Simulation summary

At the DD-r2SCAN level, a Rh atom occupying a Si lattice site in 3C-CSi (F-43m) (net spin moment: 0 μB for charge +1, 1 μB for charge 0) (remark: the carrier changes its orbital on the way; from an extrapolated curve; such barriers missed their lab check, and real ones can be far lower) shows an electron capture barrier Eb (classical, CCD, initial charge state q = +1) of 0.16 eV.
According to RPBE//r2SCAN+rVV10, the etch step (*Ge)2(*GeCl)SiCl + Cl2(g) → (*Ge)2SiCl2 + *GeCl2 (Cl2 breaking the Si-Ge dimer bond) on (100)-oriented Si0.5Ge0.5 with a 2×1 surface whose dimer atoms each carry one Cl (Si site, starting coordination 1 Cl (2.04 Å) + 3 Ge (2.38, 2.39, 2.46 Å), rupture of the 2.46 Å bond, lateral cell area 1.22 nm²) (remark: not checked against measurements; one random arrangement of the alloy) has an initial-state adsorption energy Ead (negative for binding) of 0.11 eV and a ΔE (separated reactants → product) of -0.08 eV.
At the r2SCAN+rVV10 level, the band of the O-H stretch of hydrogen-bonded OH bonded to Si (mixed with the O-H stretch of weakly hydrogen-bonded OH bonded to Hf and Si; the higher in wavenumber of 2 such; one mode per cell) at the reacting site after the step O-HfCl3* + glycol → O-HfCl2(OCH2CH2OH)* + HCl (earlier: HfCl4 binds at O-H and loses Cl as HCl) on OH-terminated α-cristobalite SiO2(101) with 4.9 single Si-OH groups per nm² (in-plane cell area of 1.6 nm²) (remark: not checked against measurements; the product may have lower forms) shows an absolute IR intensity A per cell (E-field perpendicular to the surface) of 160 km/mol.
According to LAK on r2SCAN geometries, bulk AlN (P63mc) in which tellurium occupies 6.25% of the nitrogen positions (impurity density 3.0×10²¹ cm⁻³) (neutral dopants arranged periodically, fixed undoped r2SCAN cell, without spin-orbit interaction) (remark: not checked against measurements; the structure may be peculiar to so small a cell) has a theoretical mean energy of the third-lowest majority-spin impurity band in the gap above the valence band edge of 2.23 eV, a theoretical bottom of the third-lowest majority-spin impurity band in the gap (above the valence band edge) of 1.72 eV, a theoretical top of the third-lowest majority-spin impurity band in the gap (above the valence band edge) of 2.47 eV, an occupancy of the 3rd-lowest majority-spin in-gap impurity band of 100 %, a share on Te of the third-lowest majority-spin impurity band in the gap of 2.0 % and a share on Te's neighbors of the third-lowest majority-spin impurity band in the gap of 37 %.
According to HSE06 on r2SCAN+rVV10 geometries, antipolar orthorhombic (Pbca) ZrO2 with Ga on 6.25% of the cation sites and compensating vacancies on 1.56% of the O sites (clamped to the polar phase's (001) plane at -1% biaxial strain, in its own lowest orientation, one quasi-random Zr30Ga2O63 cell) (remark: not checked against measurements) has a theoretical band gap (counting any defect levels) of 5.3 eV.
At the HSE06 ΔSCF level, a Zr atom (bonded to 6 O at 2.04 to 2.28 Å; 3.8 Å from the defect's centre; 1.4 Å into the orthorhombic Hf0.5Zr0.5O2 from the interface) at an O vacancy with added H (charge +3; 1.4 Å into the amorphous SiO2 from the interface) in a stack of o-Hf0.5Zr0.5O2(100) on a-SiO2 (remark: atoms' shifts narrowly missed their lab check; one small model of the interface; the alloy is an ordered stand-in; includes a wider rearrangement of the stack; atoms move off their sites; the passivant doesn't stay bonded at the defect) shows a zirconium 3d binding-energy shift relative to the mean line inside defect-free orthorhombic Hf0.5Zr0.5O2 of 0.96 eV.
According to ωB97X-D3(BJ), the gas-phase oxidative addition of CH3OH to NiCl2 to form NiH(CH3O)Cl2 (remark: a species has a lower, rearranged form; a species is a high-lying triplet, not what would really form) has an O···H separation in the product after cleavage of this bond of 3.45 Å, a BO_Mayer(O–H) of the broken bond in the product of 0.03, a newly formed Ni–O bond distance in the product of 2.04 Å, a Mayer bond order between the newly bonded Ni and O atoms in the product of 0.33, a newly formed Ni–H bond distance in the product of 1.41 Å and a Mayer bond order between the newly bonded Ni and H atoms in the product of 0.81.
At the PBEsol on rescaled r2SCAN geometries level, an unsupported (111) film with a thickness of 1.24 nm, made of Si2Ti (Fddd) (shortest axis a, longest axis c, slab of 20 atomic planes terminated by Si on both sides, cut 0.28 Å above the next Si plane, top face carrying an ordered F layer at 4.4 atoms nm⁻², at 300 K with current in the [1-10] direction) (remark: not checked against measurements; for the clean film: partly reconstructed from the ideal cut) shows a ballistic conductance ratio G/G_clean (same crystallographic direction) of 0.915.
According to HSE06 hybrid DFT, a defect pair of substitutional As and interstitial C in diamond (C) (charge +2, spin 1/2, about Cs symmetry, nucleus: C with 3 C at 1.52 to 1.53 Å and 1 As at 1.81 Å, 4.11 Å from the atom with the most spin) has a principal ¹³C hyperfine coupling constant of smallest magnitude of 15.8 MHz, a ¹³C hyperfine tensor eigenvalue with the second-largest absolute value of 15.9 MHz, an A(¹³C) principal value (largest in magnitude) of 30.1 MHz and a core-polarization contribution to the ¹³C isotropic hyperfine coupling constant of -5.04 MHz.
According to DFT (PBEsol), the band of the rock of CH3 bonded to In (the higher in wavenumber of 2 such; 2 modes per cell) at the reacting site after the step O-H* + InMe3 → O-InMe2* + CH4 on hydroxylated monoclinic HfO2(-111) slab carrying 2.3 bridging and 2.3 terminal OH groups per square nanometer (in-plane cell area of 1.3 nm²) (remark: such values missed their lab check in r2SCAN+rVV10; another conformer than in r2SCAN+rVV10; noisy force constants; the product may have lower forms) has a harmonic band position averaged over modes with intensities as weights of 705 cm^-1.
At the collision-limit rate theory on r2SCAN-D4//ωB97X-D3(BJ) level, the exchange reaction ZrH3F(g) + SiH4(g) → ZrH4(g) + SiH3F(g) (remark: not checked against measurements; no saddle was found, and the real rate may be far lower) shows a log10 of an upper bound on the high-pressure-limit rate coefficient in cm³ molecule⁻¹ s⁻¹ at 100 °C of -28.2, a log10 of an upper bound on the high-pressure-limit rate coefficient in cm³ molecule⁻¹ s⁻¹ at 200 °C of -24.2, a log10 of an upper bound on the high-pressure-limit rate coefficient in cm³ molecule⁻¹ s⁻¹ at 300 °C of -21.6 and a log10 of an upper bound on the high-pressure-limit rate coefficient in cm³ molecule⁻¹ s⁻¹ at 400 °C of -19.7.
According to ωB97X-D3(BJ), the transition state for the oxidative addition reaction CuI + CH3CH2I → Cu(C2H5)I2 in the gas phase (reaction in the triplet state) has an imaginary frequency magnitude of 306 cm^-1, a length of the additional I–I bond between the two reactants of 3.61 Å, an I–I Mayer bond order (additional bond between the reactants) of 0.13, a Hirshfeld charge of the first reactant fragment of -0.05 e and a sum of atomic spin populations over the first reactant of 1.34.
At the HSE06 ΔSCF on r2SCAN+rVV10 geometries level, a C atom (in C9H24HfN3; bonded to 3 H and C; one of 3 alike) of the adsorbed product of the step O-H* + Hf(NEtMe)4 → O-Hf(NEtMe)3* + HNEtMe on hydroxylated monoclinic ZrO2(-111) slab carrying 2.3 terminal OH groups, 2.3 bridging OH groups and 2.3 H2O molecules per square nanometer of surface (θ = 0.75 nm⁻²) (remark: not checked against measurements; the product may have lower forms) shows a C 1s CLS (ref.: C bonded to 3 H and 1 C in gaseous Hf(NMeEt)4) of -0.59 eV.
According to r2SCAN meta-GGA, an H atom (neighbours In at 1.79 Å (which has 4 O), In at 2.31 Å (5 O); nearest O at 2.82 and 2.83 Å) at an O vacancy holding two H (charge +2; as one H on metal and a hydroxyl; the missing O was bonded to 4 In; nearest metals In at 1.9 Å, In at 2.4 Å, In at 2.5 Å, In at 2.9 Å and Zn at 3.5 Å) in amorphous In-Zn mixed oxide with a molar In-to-Zn ratio of 2:1 (remark: such values missed their lab check, which had only other elements; a learned potential made the glass) has a ²H quadrupole coupling C_Q (eQV_zz/h) of 0.060 MHz and an EFG asymmetry parameter η of 0.08.
At the r2SCAN meta-GGA level, F on O's site in amorphous In2O3 (at an O site originally bonded to In at 2.09 Å, In at 2.14 Å, In at 2.21 Å, In at 2.27 Å) (remark: a learned potential made the glass; not checked against measurements; one site in one model) shows a Fermi level, counted upwards from the conduction band minimum, at which the ion takes two electrons and parts into a neutral O vacancy and a distant ion (charge +1) of 1.02 eV.
According to B3LYP-D4/C-PCM, the second transition state in the aqueous cleavage of the Si-Si bond of Si(SiH3)F2-SiH3 (a cluster model of silicon) by OH⁻ (2 further explicit waters, etchant at 1 mol/L, associative path; at this point: Si-Si breaks) has a r(Si–Si_leaving) of 3.347 Å and an imaginary frequency magnitude of 54 cm^-1.